Computed values

| Crystal | Space group | System | Theory | Remark | Result | experiment |
|---|---|---|---|---|---|---|
| Ga3O3(PO4) | R3m, #160 | oxygen self-interstitial | r2SCAN with HSE06 band edges | - | transition level above valence band (+2/+1) 0.57 eV | - |
| h-boron nitride | - | rhenium-for-boron substitution | r2SCAN+rVV10 with HSE06 band edges | - | transition level above valence band (+2/+1) 1.20 eV; transition level below conduction band (+2/+1) 4.32 eV; transition level above valence band (+1/0) 2.27 eV; transition level below conduction band (+1/0) 3.24 eV; transition level above valence band (0/-1) 3.96 eV; transition level below conduction band (0/-1) 1.56 eV | - |
| Sb2Se3 | C2/m | F on Se's site, site 4i at 0.12 0 0.96 | DD-RSH-CAM | - | transition level above valence band (+1/-1) 0.61 eV; transition level below conduction band (+1/-1) 0.12 eV | - |
| aluminum nitride | - | nitrogen antisite on the aluminum site | HSE06 | - | transition level above valence band (+2/+1) 1.35 eV; transition level below conduction band (+2/+1) 4.25 eV; transition level above valence band (+1/0) 2.37 eV; transition level below conduction band (+1/0) 3.23 eV; transition level above valence band (0/-1) 2.81 eV; transition level below conduction band (0/-1) 2.79 eV | - |
| BaYCuTe2Se | Cmcm, #63 | tellurium vacancy | HSE06 | further charges may be stable | transition level above valence band (+2/+1) 0.83 eV; transition level below conduction band (+2/+1) 0.44 eV; transition level above valence band (+1/0) 0.94 eV; transition level below conduction band (+1/0) 0.33 eV | - |
| dicalcium hexaborate | P21/c, #14 | carbon-for-oxygen substitution, Wyck. 4e, frac. coords [0.11, 0.64, 0.03] | r2SCAN with HSE06 band edges | further charges may be stable | transition level above valence band (+4/+2) 0.87 eV; transition level below conduction band (+4/+2) 6.65 eV | - |
| 3C-silicon carbide | F-43m, #216 | nitrogen-for-carbon substitution | r2SCAN with HSE06 band edges | further charges may be stable | transition level above valence band (+1/0) 2.19 eV | SiC (3C, F-43m): defect level below the conduction band 54.2 meV (for N, donor, far-IR absorption) |
| chalcopyrite magnesium silicon phosphide | - | silicon self-interstitial | r2SCAN with HSE06 band edges | further charges may be stable | transition level above valence band (+4/+2) 0.43 eV; transition level below conduction band (+4/+2) 1.57 eV | - |
| stannite-type CuZn2InSe4 | - | nitrogen-for-selenium substitution | HSE06 | - | transition level above valence band (0/-1) 0.06 eV; transition level below conduction band (0/-1) 1.37 eV | - |
| Ca2LaNbO6 | Pc, #7 | lanthanum vacancy | r2SCAN with HSE06 band edges | - | transition level above valence band (+2/+1) 0.98 eV | - |
| SrCa3O4 | Pm-3m, #221 | iron-for-calcium substitution | r2SCAN with HSE06 band edges | - | transition level above valence band (+3/+2) 0.04 eV; transition level below conduction band (+3/+2) 4.99 eV; transition level above valence band (+2/+1) 0.92 eV | - |
| As2SO6 | P21212, #18 | chromium-for-arsenic substitution | r2SCAN+rVV10 with HSE06 band edges | - | transition level above valence band (+2/+1) 0.35 eV | - |